DFT results

## Ac2Ti3O9 in No. 164
r²SCAN results
bulk modulus: 197 GPa